[LDA] Ta5B2P (space group Fmmm), Co substituting for Ta (4-fold site), 1 in 20 (remark: doubtful: it includes the strain energy of another functional's geometry): substitution energy E_sub = 0.38 eV
[r2SCAN+D3(BJ)+SOC] monoclinic CdCu₂GeS₃Te (space group Cm, no. 8), substitutional Cl impurity at the S site (site 1 of 2), 1 in 12 (remark: doubtful: it includes the strain energy of another functional's geometry): substitution energy E_sub = 0.36 eV
[MACE-MPA-0 (machine-learned potential)] orthorhombic B₄N₃P (space group Amm2, no. 38), substitutional Se impurity at the P site, 1 in 8: substitution energy E_sub = 0.71 eV
[GGA-PBEsol] tetragonal ordered W₀.₅Mo₀.₅Si (space group P4mm, no. 99), substitutional Ta impurity at the Mo site, 1 in 8: substitution energy E_sub = 0.12 eV
[r2SCAN+rVV10] antiferrodistortive strontium titanate, substitutional K impurity at the Sr site, 1 in 8: substitution energy E_sub = 4.80 eV
[r2SCAN+rVV10] Cr3Si-type PtV₃, substitutional Pb impurity at the Pt site, 1 in 8: substitution energy E_sub = 2.78 eV
[HSE] hexagonal ditungsten trinitride (space group P6₃/mmc, no. 194), substitutional O impurity at the N site (3-fold site), 1 in 24 (remark: doubtful: it includes the strain energy of another functional's geometry): substitution energy E_sub = -3.34 eV
[r2SCAN+rVV10] Sr-åkermanite (strontium magnesium disilicate) (space group P4̄2₁m, no. 113), substitutional Rb impurity at the Sr site, 1 in 8: substitution energy E_sub = 5.86 eV
[HSE] cubic RhMn₄Ta (space group F4̄3m, no. 216), substitutional Cr impurity at the Mn site, 1 in 16: substitution energy E_sub = -1.01 eV
[r2SCAN+D3(BJ)] trigonal ordered HfSnS₁.₅Se₂.₅ (space group P3m1, no. 156), substitutional Bi impurity at the Se site (site 3 of 5), 1 in 15: substitution energy E_sub = 3.15 eV
[r²SCAN] hexagonal CuBaSi (space group P6̄m2, no. 187), substitutional Mn impurity at the Cu site, 1 in 12: substitution energy E_sub = 0.10 eV
[r2SCAN+rVV10] monoclinic barium azide (space group P2₁/m, no. 11), substitutional As impurity at the N site (site 5 of 6), 1 in 48: substitution energy E_sub = 3.11 eV